DFT results

SiH3(NiPr2) adsorbed on amorphous HfO2 with 6.7 F per nm², coverage 0.84 per nm², intact | r2SCAN+rVV10 (remark: one small patch, and a learned potential made the glass; the surface is metastable, as it has a lower form) | surface distortion energy: 0.44 eV | adsorbate deformation energy: 0.48 eV | adsorbate-surface interaction energy E_int at the adsorbed geometry: -2.12 eV | E_c^nl contribution to E_ads: -0.75 eV
oxygen vacancy near the a-Al2O3/a-SiO2 interface, 1.2 Å deep in a-Al2O3, measured from interface 2 | TASK (remark: one site in one model; the same calculation in HSE06 missed its lab check) | thermodynamic transition level ε(0/-1) relative to the valence band maximum of amorphous Al2O3: 4.75 eV | thermodynamic transition level ε(-1/-2) relative to the valence band maximum of amorphous Al2O3: 4.97 eV